DFT results

At the r2SCAN+rVV10//rev-vdW-DF2 level, the reaction SiOCH(CH2N(CH3)2)(CH3)* → dmap* + Si* on Ni(111) (dmap: 1-dimethylamino-2-propoxide) (remark: not checked against measurements) shows a Δ_rE for separately adsorbed species of 0.18 eV.
At the rev-vdW-DF2 level, SiF₂CH₃(a) → SiFCH₃(a) + F(a) on the Mo(110) facet (remark: not checked against measurements) shows a Δ_rE for separately adsorbed species of 0.19 eV.
At the RPBE//rev-vdW-DF2 level, the reaction CHC* → CH* + C* on Ru(0001) precovered with 5.9 I per nm² (1.02 nm² cell) (remark: not checked against measurements) shows a Δ_rE for separately adsorbed species of -0.25 eV.
According to optB88-vdW//rev-vdW-DF2, the reaction WBr2* + H* → WBr* + HBr* on W(110) (remark: this method puts whole depositions too far uphill) has a Δ_rE for separately adsorbed species of 2.47 eV.
According to r2SCAN+rVV10//rev-vdW-DF2, the reaction TiCpCl3* + AlH(CH3)2* → TiCpCl2* + AlH(CH3)2Cl* on Al-terminated γ-TiAl(110) (remark: this method puts whole depositions too far uphill; the energy of spin polarization is rev-vdW-DF2's; a bond is so stretched that an adsorbate may be little more than its pieces; the slab's lower magnetic state isn't used) has a Δ_rE for separately adsorbed species of -1.14 eV.
According to optB88-vdW//rev-vdW-DF2, SiICH₂CHCH₂* → SiCH₂CHCH₂* + I* on Ni/Si-terminated NiSi(111) (remark: not checked against measurements; the surface itself rearranges; a pose that displaces a surface atom is lower) has a Δ_rE for separately adsorbed species of -0.15 eV.
At the rev-vdW-DF2//r2SCAN+rVV10 level, the reaction MoCl5 → MoCl4* + Cl* at a full inhibitor layer of dichlorodimethylsilane (bound by SiMe2Cl2 + H* → SiC2H6Cl* + HCl; 3.6 per nm²), less one molecule per cell, on amorphous Al₂O₃ film surface with an areal OH density of 7.2/nm² (lateral cell area: 1.11 nm²) (remark: not checked against measurements; in the adsorbed product the ligand only bridges to the surface; one patch of a glass that a learned potential made; the slab has a lower form) shows a reaction energy from the separated reactants to the adsorbed products of 0.05 eV.
According to ωB97M-V//r2SCAN+rVV10, the reaction O-H* + GeCl4 → O-GeCl3* + HCl on dried amorphous SiO2, with strained, exposed Si and 1.4 free OH per nm² (1.45 nm² cell) (remark: not checked against measurements; one patch of a glass that a learned potential made; the slab has a lower form) has a reaction energy from the separated reactants to the adsorbed products of -0.40 eV, a net reaction energy with reactants and products at infinite separation of -0.14 eV and an energy required to desorb the gaseous product of 0.26 eV.
According to r2SCAN+rVV10//rev-vdW-DF2, the reaction Ni(iPr-dad)2* → Ni(iPr-dad)* + iPr-dad* on Si-terminated NiSi2(111) (iPr-dad: 1,4-diisopropyl-1,4-diazabutadiene) (remark: this method puts whole depositions too far uphill) has a Δ_rE for separately adsorbed species of -3.64 eV.
At the r2SCAN+rVV10//rev-vdW-DF2 level, the RhHF₅* + H* → RhF₅* + H₂* step on the (111) surface of Rh (remark: this method puts whole depositions too far uphill; the slab's lower magnetic state isn't used) shows a Δ_rE for separately adsorbed species of -0.25 eV.
At the RPBE//rev-vdW-DF2 level, the reaction Mo(NH3)(Cp)* → Mo(NH2)(Cp)* + H* on Mo/N-terminated β-Mo2N(001) (remark: this method puts whole depositions too far uphill) shows a Δ_rE for separately adsorbed species of -1.17 eV.
According to HSE06-D3(BJ)//r2SCAN+rVV10, the etch step (*Si)2(*SiCl)SiCl + HCl(g) → (*Si)2SiCl2 + *SiHCl (HCl breaking the Si-Si dimer bond; doped with P; P in place of a subsurface Si, two bonds from the site) on Cl-Si(100) surface (2×1, 1 Cl on each dimer atom) (periodic slab with a lateral area of 1.18 nm²) (remark: not checked against measurements; a state is metallic, and so sensitive to the k-mesh; for very heavy doping, and the dopant's effect is uncertain by about 0.1 eV; its electronic state is in doubt) has a product energy minus the sum of the isolated reactant energies of 0.02 eV.
According to RPBE//r2SCAN+rVV10, the reaction F* + H* → HF(g) (recombinative desorption) at two neighbouring atoms of a step's edge (C-F and C-H) on otherwise H-passivated 4H-SiC(0001) surface with bilayer-high steps (2.62 nm² slab cell) (remark: not checked against measurements; other bonds change too; the surface rearranged as it relaxed) has an energy change of reaction, final state = separated products of 2.24 eV.
At the optB88-vdW//rev-vdW-DF2 level, SiBr₂I_ads → SiBr₂_ads + I_ads on silicon-terminated NbSi₂(101̄2) (remark: not checked against measurements) shows a Δ_rE for separately adsorbed species of -0.36 eV.
At the rev-vdW-DF2 level, the dissociation of adsorbed AlH₂(Me-amd) into adsorbed AlH₂ and adsorbed Me-amd on Ir(111) (Me-amd: N,N'-dimethylacetamidinate) (remark: this method puts whole depositions too far uphill; a bond is so stretched that an adsorbate may be little more than its pieces) shows a Δ_rE for separately adsorbed species of 0.41 eV.
According to rev-vdW-DF2//r2SCAN+rVV10, the reaction Ru(dmbd)(CO)3 → Ru(dmbd)(CO)2* + CO (Ru(dmbd)(CO)3 = tricarbonyl(2,3-dimethylbutadiene)ruthenium) on AlN(0001) surface terminated by NH₂ on three quarters of the top Al and by NH₃ on the remaining quarter (lateral cell area: 1.00 nm²) (remark: not checked against measurements; the polar slab has an unscreened field) has a reaction energy from the separated reactants to the adsorbed products of 0.78 eV, a net reaction energy with reactants and products at infinite separation of 0.98 eV, a reaction energy from the separated reactants to the separated products, with the surface annealed of 0.75 eV and an energy required to desorb the gaseous product of 0.20 eV.